First-principles data

1. clean Cu(111) vs. amorphous HfO2 with 6.7 OH/nm², initial uptake of bis(cyclopentadienyl)dimethylhafnium with no inhibitor, precursor at 10 Pa: transition-state theory on rev-vdW-DF2//r²SCAN+rVV10 (no better than guessing on published processes) (remark: this method missed its lab check on sticking probabilities; first steps on ideal surfaces, not a film's selectivity; one patch of a glass that a learned potential made; the limits are for a further step that takes 1 s or no time; this approach missed its lab check on selectivity; uptake on Cu(111) may be too high) lower estimate of log10 of the relative uptake rate, Cu(111) vs. HfO2, at T = 150 °C -6.7, lower estimate of log10 of the relative uptake rate, Cu(111) vs. HfO2, at T = 250 °C -5.1, lower estimate of log10 of the relative uptake rate, Cu(111) vs. HfO2, at T = 350 °C -3.9, upper limit of log10 of the uptake rate on Cu(111) over that on HfO2 at 150 °C -3.0, upper limit of log10 of the uptake rate on Cu(111) over that on HfO2 at 250 °C -2.3, upper limit of log10 of the uptake rate on Cu(111) over that on HfO2 at 350 °C -1.8